First-principles data

## ZrNbFe4 (P-3m1)
r²SCAN with spin–orbit coupling results
Zr orbital magnetic moment (spin quantization axis along c): -0.015 μB
Nb orbital magnetic moment (spin quantization axis along c): 0.008 μB
Zr orbital moment for magnetization along the a axis: -0.015 μB
Nb orbital moment for magnetization along the a axis: 0.001 μB

## CrRuGa (I4mm)
r²SCAN with spin–orbit coupling results
Cr orbital magnetic moment (spin quantization axis along c): 0.004 μB
Ru orbital magnetic moment (spin quantization axis along c): 0.009 μB
Cr orbital moment for magnetization along [110]: 0.005 μB
Ru orbital moment for magnetization along [110]: 0.006 μB

## CoZn2Ga (Pmmn)
r²SCAN with spin–orbit coupling results
orbital moment μL of Co for spins parallel to [−0.46 0 1]: 0.058 μB
μ_orb of Co (spins ∥ b): 0.048 μB

## YCoSn (Pnma)
r²SCAN with spin–orbit coupling results
Y orbital magnetic moment (spin quantization axis along c): 0.004 μB
Y orbital moment for magnetization along the a axis: -0.006 μB

## GdBrF2 (R-3m)
r²SCAN with spin–orbit coupling results
Gd orbital magnetic moment (spin quantization axis along c): 0.016 μB
Gd orbital moment for magnetization along the a axis: 0.015 μB

## La2ScNi9 (R-3m)
r²SCAN with spin–orbit coupling results
Sc orbital magnetic moment (spin quantization axis along c): -0.005 μB

## MnNiP2 (Pmn21)
r²SCAN with spin–orbit coupling results
Mn orbital moment for magnetization along the a axis: 0.002 μB
Mn orbital magnetic moment (spin quantization axis along c): 0.005 μB

## MnRh6Sn (P4/mmm)
r²SCAN with spin–orbit coupling results
μ_orb of Mn (spins ∥ b): 0.028 μB
Mn orbital moment for magnetization along the a axis: 0.029 μB

## MnFeRu2 (P4/mmm)
r²SCAN with spin–orbit coupling results
μ_orb of Mn (spins ∥ b): 0.026 μB
μ_orb of Fe (spins ∥ b): 0.062 μB
μ_orb of Ru (spins ∥ b): 0.012 μB
Mn orbital moment for magnetization along the a axis: 0.026 μB
Fe orbital moment for magnetization along the a axis: 0.059 μB
Ru orbital moment for magnetization along the a axis: 0.011 μB

## Zr2MnIr3Si4 (P-4m2)
r²SCAN with spin–orbit coupling results
Mn orbital magnetic moment (spin quantization axis along c): 0.051 μB
Zr orbital moment for magnetization along the a axis: 0.005 μB

## Mg2Ta2FeCoIr2 (P-4m2)
r²SCAN with spin–orbit coupling results
Fe orbital magnetic moment (spin quantization axis along c): 0.079 μB
Ta orbital moment for magnetization along the a axis: -0.008 μB
Fe orbital moment for magnetization along the a axis: 0.063 μB

## CaCrTeO6 (P-31c)
r²SCAN with spin–orbit coupling results
orbital moment μL of Cr for spins parallel to [1 −0.52 −0.24]: -0.033 μB
orbital moment μL of Cr for spins parallel to [0.30 1 −0.69]: -0.031 μB